DFT results

monoclinic ZrO2 (P21/c), Se on O's site, on the O site with 3 Zr neighbours at a mean 2.09 Å, net spin 0 μB at charge +2 and 1 μB at charge +1, in a metastable form at charge +2 by HSE06 + one-dimensional multiphonon theory (remark: it has rearranged away from the named sites; one charge is never the lowest (negative U); from an extrapolated curve; other routes probably dominate; depends on where the coupling is taken; such values missed their lab check badly, and real capture can be far faster) -> electron capture cross-section σ$_{n}$ at 300 K via direct multiphonon emission, defect charge q = +2 before capture 1.2e-15 cm², electron capture cross-section σ$_{n}$ at 150 K via direct multiphonon emission, defect charge q = +2 before capture 1.5e-15 cm², electron capture cross-section σ$_{n}$ at 450 K via direct multiphonon emission, defect charge q = +2 before capture 1.3e-15 cm², nonradiative electron capture coefficient at 300 K, direct multiphonon emission, for a center initially in charge state +2 8.2e-09 cm³/s, activation energy of the electron capture cross-section near 300 K, charge state +2 0.00 eV
fcc Cu Σ5(210)[001] symmetric tilt grain boundary with substitutional Cl, one chlorine atom for every 0.14 nm² of grain boundary, elongated normal to it at 0 K with transverse dimensions constrained, 30-site bicrystal of least width 3.6 Å, boundaries separated by 12 Å, strain based on the clean bicrystal's length, positive values tensile by PBEsol -> normal stress at 18% elongation 3.2 GPa, normal stress at 21% elongation 4.6 GPa, normal stress at 24% elongation 7.8 GPa, normal stress at 27% elongation 10.6 GPa, normal stress at 30% elongation 12.8 GPa, normal stress at 33% elongation 14.6 GPa
monoclinic HfO$_{2}$, interstitial hydrogen atom neighboring hafnium-site tungsten (H$_{\mathrm{i}}$–W$_{\mathrm{Hf}}$), charge +1, spin 1, about C1 symmetry, nucleus: Hf with 7 O at 2.04 to 2.25 Å, 3.36 Å from the atom with the most spin, the higher in isotropic coupling's size of 2 such by r2SCAN on HSE06 geometries (remark: hardly checked against measurements for such a metal; the isotropic part lacks core polarization) -> isotropic hyperfine coupling constant of ¹⁷⁷Hf 9.62 MHz, axial part (A∥ − A$_{iso}$)/2 of the ¹⁷⁷Hf hyperfine tensor 0.31 MHz
SiH$_{3}$N(CH$_{3}$)$_{2}$* → N(CH$_{3}$)$_{2}$* + SiH$_{3}$* on Si-terminated NbSi$_{2}$(10$\bar{1}$2) with 13.7 preadsorbed Si atoms/nm², 1.53 nm² surface supercell by harmonic transition-state theory on r2SCAN+rVV10//rev-vdW-DF2 (remark: the same calculation in rev-vdW-DF2 missed its lab check on clean surfaces' barriers; the surface itself rearranges; the layer has a lower arrangement that the search missed) -> log10(k$_{f}$/s⁻¹) at 200 °C 6.8, log10(k$_{f}$/s⁻¹) at 300 °C 7.8, log10(k$_{f}$/s⁻¹) at 400 °C 8.5
fluorinated wurtzite ZnO(10-10), with 11.9 F per nm², surface O atom (bonded to 4 Zn; 1.6 Å below the adsorbate-free surface's top heavy atom) beside reacted HCl (split into Cl (on Zn) and H (on O)), coverage 0.75 per nm² by r2SCAN+rVV10 (remark: the surface is metastable, as it has a lower form; other products may be lower) -> minimum O–Zn bond length 1.88 angstrom, longest O–Zn bond length 2.14 angstrom
TiTaN$_{2}$ (No. 141), Ag$_{\mathrm{i}}$ diffusion, atomically ordered alloy by r2SCAN -> net Bader charge of the Ag atom in the transition state 0.27 e, magnetic moment of Ag at the transition state 0 μB, relaxation volume ΔV$_{rel}$ at the transition state 27.1 Å³, d$_{min}$(Ag-N) at the TS 1.96 angstrom, d$_{min}$(Ag-Ti) at the TS 2.21 angstrom, d$_{min}$(Ag-Ta) at the TS 2.35 angstrom
HfZrO$_{4}$ (No. 7), hafnium-site chromium (Cr$_{\mathrm{Hf}}$), polar orthorhombic phase, Hf and Zr in alternate (001) planes, charge 0, spin 1, about C1 symmetry, nucleus: Hf with 7 O at 2.03 to 2.40 Å, 3.48 Å from the atom with the most spin by DD-PBE0 on HSE06 geometries -> site spin magnetisation (Voronoi-cell integration) 0.001 electrons
GaF$_{3}$(01$\bar{1}$2), fivefold site, reaction Ga* + 3 F* + Htfac(g) → Ga vacancy + GaF2(tfac)(g) + HF(g) (tfac = trifluoroacetylacetonate) at a top Ga atom (originally bonded to 5 F), surface unit cell of 2.01 nm² by ωB97M-V//r2SCAN+rVV10 (remark: r2SCAN+rVV10 missed its lab check on which materials etch) -> overall reaction energy per atom removed 3.59 eV
amorphous ternary oxide containing indium and gallium in a mole ratio of 1 to 5, O atom (bonded to 1 In and 2 Ga; 3.98 Å from the defect) at interstitial H (charge -1; as a hydroxyl; nearest metals Ga at 2.4 Å, In at 2.6 Å, Ga at 2.7 Å, Ga at 2.9 Å and Ga at 2.9 Å) by LAK on r2SCAN geometries (remark: such values missed their lab check; a learned potential made the glass; metals trap two of the electrons, and in HSE06 such forms are almost never as stable as charge +1) -> electric quadrupole coupling constant C_Q of the O-17 nucleus 4.24 MHz
La atom inserted into amorphous W$_{64}$B$_{20}$N$_{16}$, geometry-optimized from the largest cavities, site average by r2SCAN (remark: a learned potential made the glass) -> q$_{Bader}$(La) at the energy minimum 1.48 e, Bader volume of La at rest 18.1 Å³, magnetic moment of La at rest 0 μB, separation of the lanthanum atom from its closest neighbor in the relaxed state 2.42 angstrom
clean 4H-SiC(11$\bar{2}$0) surface, C atom (bonded to O and 2 C, and to C of the surface; one of 2 alike) of intact adsorbed acetylacetone (enol), coverage = 0.93/nm2 by HSE06 ΔSCF on r2SCAN+rVV10 geometries (remark: not checked against measurements; at best metastable, as a reacted form is lower) -> C 1s CLS relative to the C bonded to O and 2 C in gas-phase acetylacetone (Hacac), with C–O bond 1.25 Å and C–C bonds 1.43 to 1.50 Å -1.12 eV
In$_{2}$O$_{3}$ (Ia-3) at a substitutional I doping level of 1.9×10²¹/cm³ (4.17% of O positions), periodic neutral impurities, r2SCAN lattice of the undoped host, spin-orbit coupling neglected by HSE06 on r2SCAN geometries (remark: not checked against measurements) -> calculated mean energy of the second-lowest I p level in the gap (above the valence band edge) 0.74 eV, calculated bottom of the second-lowest I p level in the gap (above the valence band edge) 0.73 eV, calculated top of the second-lowest I p level in the gap (above the valence band edge) 0.76 eV, filling of the second-lowest I p level in the gap 100 %, share on I of the second-lowest I p level in the gap 29 %
α-cristobalite SiO2(101) with 4.9 single silanols per nm², etch step (*NH)(*O)2SiF + HF(g) + NH3(g) → (*O)2SiF2···*NH2 + NH3(g) (HF adding across the Si-N back bond, with NH3 as the proton's relay; NH in place of one of the site's O neighbours), 1.63 nm² cell by r2SCAN+rVV10 (remark: this method missed its lab check on barriers; a higher saddle may lie on the way; the saddle covers only a later part of the step) -> forward activation barrier starting from the adsorbed reactant 0.53 eV, ΔE$_{TS}$ (relative to the separated reactants) -1.10 eV, E$_{a}$,overall (largest rise from any state to a later one, incl. desorption) 1.00 eV
cubic InP (No. 216), phosphorus-site sulfur neighboring phosphorus-site oxygen (S$_{\mathrm{P}}$–O$_{\mathrm{P}}$), charge +1, spin 1/2, about Cs symmetry, nucleus: In with 4 P at 2.55 to 2.58 Å, 4.39 Å from the atom with the most spin, mean of 2 alike by PBEsol on HSE06 geometries (remark: this charge is never the stable one) -> site spin magnetisation (Voronoi-cell integration) 0.012 electrons
Ge(111):H (1 H per top Ge), etch step (*Ge)SiI3 + HF(g) → *GeH + SiI3F(g) (HF breaking the last Si-Ge back bond), 1.25 nm² supercell by HSE06-D3(BJ)//r2SCAN+rVV10 (remark: not checked against measurements) -> reactant adsorption energy (negative if bound) -0.21 eV, reaction energy from separated reactants to separated products -0.05 eV, adsorbed product complex energy with respect to the isolated reactants -0.60 eV, desorption energy of the gas-phase product 0.55 eV
amorphous phase of In-Ga-Zn-O with 2:1:2 cation stoichiometry, In atom (bonded to 5 O; 3.93 Å from the defect) at an O vacancy holding one H (charge -1; as H on metal; the missing O was bonded to 1 In, 1 Ga and 1 Zn; nearest metals Ga at 1.5 Å, Zn at 1.9 Å, In at 2.0 Å, Zn at 3.4 Å and Zn at 3.7 Å) by LAK on r2SCAN geometries (remark: such values missed their lab check, which had only other elements; a learned potential made the glass; it may ionize in a larger cell; metals trap two of the electrons, and in HSE06 such forms are almost never as stable as charge +1) -> indium-115 quadrupolar coupling C_Q 77 MHz